Formula	Symmetry	Case	Method	Result	observed
Sr4ON2	Cmc21, No. 36	-	r²SCAN+rVV10	density 4.75 g/cm3; energy above the convex hull of competing phases 62 meV atom⁻¹; cohesion energy 4.22 eV atom⁻¹	-
Mn2Ga	I4/mmm, No. 139	-	r²SCAN	density 6.85 g/cm3; cohesion energy 3.24 eV atom⁻¹; density of states at the Fermi level 0.82 per eV per atom	-
Ba2MoN2	P4/nmm, No. 129	-	r²SCAN	density 4.68 g/cm3; energy above the convex hull of competing phases 352 meV atom⁻¹; cohesion energy 4.37 eV atom⁻¹; density of states at the Fermi level 0.49 per eV per atom	-
palladium tetrafluoride	Fdd2, No. 43	-	r²SCAN	density 4.84 g/cm3; energy above the convex hull of competing phases -102 meV atom⁻¹; cohesion energy 2.86 eV atom⁻¹	-
LiAlSi2	Imm2, No. 44	-	r²SCAN	density 2.07 g/cm3; energy above the convex hull of competing phases 73 meV atom⁻¹	-
MnScO3	P-1, No. 2	-	r²SCAN+U	density 4.43 g/cm3	MnScO3 (P63cm): density = 4350 kg/m³
VCrAl	P-3m1, No. 164	-	r²SCAN	density 5.06 g/cm3; cohesion energy 4.12 eV atom⁻¹; density of states at the Fermi level 0.34 per eV per atom	-
BeNiHfS4	Pnma, No. 62	spin-restricted	r²SCAN+rVV10	density 5.23 g/cm3; cohesion energy 5.06 eV atom⁻¹; density of states at the Fermi level 0.288 per eV per atom	-
TiFe2Ni4Zn2Al3	P-3m1, No. 164	-	r²SCAN	density 6.94 g/cm3; energy above the convex hull of competing phases 76 meV atom⁻¹; cohesion energy 4.24 eV atom⁻¹; density of states at the Fermi level 0.56 per eV per atom	-
KMgCoFe3O8	P3	-	HSE06	density 3.90 g/cm3	-
Mg2BeO3	Pmn21, No. 31	-	r²SCAN	density 3.42 g/cm3; energy above the convex hull of competing phases 48 meV atom⁻¹; cohesion energy 5.55 eV atom⁻¹	-
Sc4As2S3	C2/m, No. 12	-	r²SCAN+rVV10	density 3.77 g/cm3; energy above the convex hull of competing phases 20 meV atom⁻¹; cohesion energy 5.51 eV atom⁻¹; density of states at the Fermi level 0.05 per eV per atom	-
BeGa2Te2	Pnna, No. 52	-	r²SCAN+rVV10	density 5.18 g/cm3; energy above the convex hull of competing phases 60 meV atom⁻¹; cohesion energy 3.28 eV atom⁻¹	-
Ni2Mn3O8	P43212, No. 96	-	r²SCAN	density 5.11 g/cm3; energy above the convex hull of competing phases 109 meV atom⁻¹; cohesion energy 4.91 eV atom⁻¹	-
Y2CuHfO6	Pmc21, No. 26	-	r²SCAN	density 6.46 g/cm3; energy above the convex hull of competing phases 72 meV atom⁻¹; cohesion energy 6.74 eV atom⁻¹	-
arsenic telluride	P63, No. 173	-	r²SCAN+D4	density 5.10 g/cm3; energy above the convex hull of competing phases 61 meV atom⁻¹	As2Te3 (monoclinic, C2/m): density = 6 g/cm³ (single crystal, 293 K)
HgReO3	P4mm, No. 99	-	r²SCAN+rVV10	density 9.29 g/cm3; energy above the convex hull of competing phases 22 meV atom⁻¹; cohesion energy 4.86 eV atom⁻¹; density of states at the Fermi level 0.19 per eV per atom	-
Cr2InAs3	Pmn21, No. 31	-	r²SCAN+rVV10	density 6.10 g/cm3; energy above the convex hull of competing phases 126 meV atom⁻¹; cohesion energy 3.49 eV atom⁻¹; density of states at the Fermi level 0.23 per eV per atom	-
LiCrTe2	Fd-3m, No. 227	-	r²SCAN+rVV10	density 5.62 g/cm3; energy above the convex hull of competing phases 35 meV atom⁻¹; cohesion energy 3.30 eV atom⁻¹	-
PmTaBr8	P2/c, No. 13	-	r²SCAN+rVV10	density 4.75 g/cm3; energy above the convex hull of competing phases 42 meV atom⁻¹	-
V4MnFe2	C2/m, No. 12	-	r²SCAN	density 6.86 g/cm3; energy above the convex hull of competing phases 83 meV atom⁻¹; cohesion energy 4.52 eV atom⁻¹; density of states at the Fermi level 0.72 per eV per atom	-
Sc2TiO5	Pnma, No. 62	-	r²SCAN	density 4.06 g/cm3; cohesion energy 7.00 eV atom⁻¹	-
Ba2BeO3	P-1, No. 2	-	r²SCAN	density 5.90 g/cm3; cohesion energy 5.57 eV atom⁻¹	-
YVCo3	P3m1, No. 156	-	r²SCAN	density 7.43 g/cm3; energy above the convex hull of competing phases 124 meV atom⁻¹; cohesion energy 4.62 eV atom⁻¹; density of states at the Fermi level 0.82 per eV per atom	-
Ti2Ni4P3	Pnma, No. 62	-	r²SCAN+rVV10	density 6.64 g/cm3; energy above the convex hull of competing phases 15 meV atom⁻¹; cohesion energy 5.39 eV atom⁻¹; density of states at the Fermi level 0.64 per eV per atom	-
MgAl2TeSe3	P1, No. 1	-	r²SCAN+rVV10	density 3.90 g/cm3; energy above the convex hull of competing phases 11 meV atom⁻¹; cohesion energy 3.87 eV atom⁻¹	-
NaCa3RuO6	R-3c, No. 167	-	r²SCAN	density 4.15 g/cm3; energy above the convex hull of competing phases -27 meV atom⁻¹; cohesion energy 5.25 eV atom⁻¹	-
Ba2Ag5O6	P4/mmm	-	r²SCAN	density 7.21 g/cm3; cohesion energy 3.79 eV atom⁻¹; density of states at the Fermi level 0.224 per eV per atom	-
NbMn2C2	R-3m	-	r²SCAN	density 6.92 g/cm3; energy above the convex hull of competing phases 71 meV atom⁻¹; cohesion energy 5.86 eV atom⁻¹; density of states at the Fermi level 0.26 per eV per atom	-
InAl3O6	Pbca, No. 61	-	r²SCAN	density 4.48 g/cm3; energy above the convex hull of competing phases 64 meV atom⁻¹; cohesion energy 5.90 eV atom⁻¹	-
Rb2ThIrO6	P63mc, No. 186	-	r²SCAN	density 6.61 g/cm3; energy above the convex hull of competing phases 96 meV atom⁻¹; cohesion energy 5.20 eV atom⁻¹	-
Zn2Al2PN5	P21	-	r²SCAN+rVV10	density 4.58 g/cm3; energy above the convex hull of competing phases -20 meV atom⁻¹; cohesion energy 4.89 eV atom⁻¹	-